the sublimation 1/2 In2(C7H8NO)2(Me)4(s) → InC9H14NO(g) (C7H8NO has SMILES CC([O-])c1ccccn1), molecular crystal, space group P2/c, 2 formula units per primitive cell, hypothetical packing copied from the Ga analogue / r2SCAN+rVV10//rev-vdW-DF2 (remark: the same calculation in rev-vdW-DF2 missed its lab check on differences between like compounds) / static sublimation energy without vibrational contributions: 157.9 kJ/mol / sublimation enthalpy at 298 K from the static energy with a −2RT correction: 152.9 kJ/mol
solid In(C5H10NOS)(Et)2 (C5H10NOS has SMILES CCN(CC)C(=O)[S-]), molecules joined by long bonds, space group P21/c, 4 formula units per primitive cell / PBE0-D4//rev-vdW-DF2 (remark: the same calculation in rev-vdW-DF2 missed its lab check on differences between like compounds) / static sublimation energy without vibrational contributions: 116.3 kJ/mol / subl. enthalpy (298 K): 111.9 kJ/mol / D4 dispersion contribution to the static sublimation energy: 116.8 kJ/mol
sublimation 1/2 Cu2(C7H12N3)2(s) → CuC7H12N3(g) (C7H12N3 has SMILES C1CN=C2[N-]CCCN2C1), molecular crystal, space group P21/c, 2 formula units per primitive cell / PBE0-D4//rev-vdW-DF2 (remark: the same calculation in rev-vdW-DF2 missed its lab check on differences between like compounds) / static sublimation energy without vibrational contributions: 297.6 kJ/mol / subl. enthalpy (298 K): 291.2 kJ/mol
sublimation In(C4H7)3(s) → In(C4H7)3(g) (C4H7 has SMILES C=C([CH2-])C), chain structure, space group P21/c, 4 formula units per primitive cell / PBE0-D4//rev-vdW-DF2 (remark: the same calculation in rev-vdW-DF2 missed its lab check on differences between like compounds) / static sublimation energy without vibrational contributions: 140.4 kJ/mol / sublimation enthalpy at 298 K from the static energy with a −2RT correction: 135.4 kJ/mol / D4 dispersion contribution to the static sublimation energy: 96.1 kJ/mol
the sublimation 1/4 Nb4F20(s) → NbF5(g), molecular crystal, space group C2/m, 1 formula unit per primitive cell / PBE0-D4//rev-vdW-DF2 (remark: the same calculation in rev-vdW-DF2 missed its lab check on differences between like compounds) / static sublimation energy without vibrational contributions: 81.1 kJ/mol / subl. enthalpy (298 K): 76.5 kJ/mol
solid Al(C12H28NSi2)2(Me) (C12H28NSi2 has SMILES CC(C)(C)C(=C[Si](C)(C)C)[N-][Si](C)(C)C), molecular crystal, space group P21/c, 4 formula units per primitive cell / rev-vdW-DF2 (remark: this method missed its lab check on differences between like compounds; this functional's sublimation energies depend on the pseudopotentials) / static sublimation energy without vibrational contributions: 148.4 kJ/mol / sublimation enthalpy at 298 K from the static energy with a −2RT correction: 143.4 kJ/mol / static sublimation energy without molecular relaxation: 155.6 kJ/mol / energy change on relaxing an isolated molecule from its crystal geometry: -7.2 kJ/mol
solid Cu4(hmds)2(C7H16N3)2 (C7H16N3 has SMILES CCN(CC)C(=[N-])N(C)C), molecular crystal, space group Pc, 2 formula units per primitive cell / r2SCAN-D4//rev-vdW-DF2 (remark: the same calculation in rev-vdW-DF2 missed its lab check on differences between like compounds) / static sublimation energy without vibrational contributions: 172.0 kJ/mol / sublimation enthalpy at 298 K from the static energy with a −2RT correction: 167.0 kJ/mol / D4 dispersion contribution to the static sublimation energy: 130.4 kJ/mol
solid Ti(C9H7)(NMe2)Cl2 (C9H7 has SMILES c1cc[c-]2cccc2c1), molecular crystal, space group P212121, 4 formula units per primitive cell / r2SCAN+rVV10//rev-vdW-DF2 (remark: the same calculation in rev-vdW-DF2 missed its lab check on differences between like compounds) / static sublimation energy without vibrational contributions: 123.5 kJ/mol / sublimation enthalpy at 298 K from the static energy with a −2RT correction: 118.5 kJ/mol
solid Ga(C13H20N2O2)Cl (C13H20N2O2 has SMILES CC([O-])=CC(C)=NCCCN=C(C)C=C(C)[O-]), molecular crystal, space group P-1, 2 formula units per primitive cell / rev-vdW-DF2 (remark: this method missed its lab check on differences between like compounds; this functional's sublimation energies depend on the pseudopotentials) / static sublimation energy without vibrational contributions: 154.5 kJ/mol / sublimation enthalpy at 298 K from the static energy with a −2RT correction: 149.5 kJ/mol / static sublimation energy without molecular relaxation: 167.7 kJ/mol / energy change on relaxing an isolated molecule from its crystal geometry: -13.2 kJ/mol
solid Zr(C12H20N)(C7H7) (C12H20N has SMILES CC(C)(C)c1ccc(C(C)(C)C)[n-]1, C7H7 has SMILES C1=CC=C[CH-]C=C1), molecular crystal, space group P21/c, 4 formula units per primitive cell / r2SCAN+rVV10//rev-vdW-DF2 (remark: the same calculation in rev-vdW-DF2 missed its lab check on differences between like compounds) / static sublimation energy without vibrational contributions: 127.0 kJ/mol / sublimation enthalpy at 298 K from the static energy with a −2RT correction: 122.0 kJ/mol
solid Ba(diglyme)(C2H12B2N)2 (C2H12B2N has SMILES [BH3-][N+]([BH3-])(C)C), molecular crystal, space group Pnma, 4 formula units per primitive cell, hypothetical packing copied from the Ca analogue / PBE0-D4//rev-vdW-DF2 (remark: the same calculation in rev-vdW-DF2 missed its lab check on differences between like compounds) / static sublimation energy without vibrational contributions: 131.0 kJ/mol / sublimation enthalpy at 298 K from the static energy with a −2RT correction: 126.0 kJ/mol / D4 dispersion contribution to the static sublimation energy: 108.6 kJ/mol
the sublimation Ta2(NEt2)4Cl6(s) → Ta2(NEt2)4Cl6(g), molecular crystal, space group P-1, 2 formula units per primitive cell / PBE0-D4//rev-vdW-DF2 (remark: the same calculation in rev-vdW-DF2 missed its lab check on differences between like compounds) / static sublimation energy without vibrational contributions: 149.6 kJ/mol / sublimation enthalpy at 298 K from the static energy with a −2RT correction: 144.6 kJ/mol / D4 dispersion contribution to the static sublimation energy: 159.0 kJ/mol